Compound  Space group  Case  Functional  Shear component of the Cauchy stress at an imposed shear strain of 1.4% [GPa]
TiO$_{2}$  P4$_{2}$/mnm  rutile-type structure, in shear on (001) along [010], other stresses relaxed  DFT-r2SCAN  1.79